compound & symmetry & system & functional & result \\
\hline
Ni$_{3}$InGa$_{2}$ & P6/mmm & - & r2SCAN & ΔH$_{f}$ -0.34 eV/atom \\
CaHfSb2 & R-3m & (10-14) surface & the study of adsorption in HSE06+D4 (starting from r2SCAN's structures) & ΔE_H* (HSE06+D4) 0.46 eV; ΔE_S* (HSE06+D4) -0.96 eV; HSE06+D4 adsorption energy difference (H minus S) 1.42 eV \\
MnNi$_{6}$Zn & P4/mmm & - & r2SCAN & elongation ratio of the Wulff shape 1.01; flatness of the equilibrium crystal habit 1; mean surface energy of the equilibrium morphology 2.14 J m⁻²; formation energy of a 5 nm nanoparticle 0.036 eV/atom; sphericity (Wulff construction) 0.94 \\
Ag$_{2}$Te$_{2}$Se(110) slab & R$\bar{3}$m & - & r2SCAN+rVV10 & γ$_{surf}$ 0.38 J m⁻² \\